| Crystal | Space group | Case | Method | Remark | Result |
|---|---|---|---|---|---|
| Ti2FeAl3 | P63/mmc | - | r2SCAN meta-GGA | - | electronic DOS in a window of about ±0.4 eV centered on the Fermi energy 0.740 states/eV per atom; DOS spin polarization near EF -12.37 %; maximum local spin moment 2.250 Bohr magnetons |
| ordered MoVS₁.₅Te₂.₅ | P3m1 | - | TASK | - | electronic DOS in a window of about ±0.4 eV centered on the Fermi energy 0.176 states/eV per atom; DOS spin polarization near EF 30.94 %; maximum local spin moment 1.448 Bohr magnetons |
| ordered In₀.₁₂₅Ga₀.₆₂₅Al₀.₂₅N | C222 | neutral H in an interstitial position (Hᵢ), 32-atom cell, chemical potentials of the pure elements | HSE06 hybrid DFT | doubtful: it includes the strain energy of another functional's geometry | formation enthalpy 3.04 eV |
| potassium iododichloride | R-3m | Te at the I position (Te_I), 1 out of 7 | HSE06 hybrid DFT | - | total spin moment per cell 1 Bohr magnetons; maximum local spin moment 0.484 Bohr magnetons |
| Ti₅FeN₆ | C2/m | neutral N vacancy (V_N) (site 2 of 2), 36 atoms per supercell | r2SCAN meta-GGA | not the ground state | electronic DOS in a window of about ±0.4 eV centered on the Fermi energy 0.401 states/eV per atom; DOS spin polarization near EF -13.44 %; total spin moment per cell 11.7 Bohr magnetons; maximum local spin moment 3.393 Bohr magnetons |
| YPdSn | P31m | Pt substituting for Pd (next to 6 Sn and 3 Y), 1 in 9 | rev-vdW-DF2 | doubtful: it includes the strain energy of another functional's geometry | energy of substitution -0.36 eV |
| Co₂ZnGe | P4/mmm | (110) surface, 4.0 Å slab | r2SCAN meta-GGA | - | average nearest-neighbour interatomic distance 2.497 Å; film thickness measured between the outermost atomic centers 2.864 Å; shortest interatomic distance d_min 2.484 Å |
| ordered Ga₀.₆Al₀.₄P₀.₆Sb₀.₄ | Cm | As at the P position (As_P) (site 2 of 2), 1 out of 9 | r2SCAN meta-GGA | - | computed widest band gap in the vicinity of the Fermi level 0.729 eV; computed HOMO-LUMO energy gap ΔEHL 0.729 eV |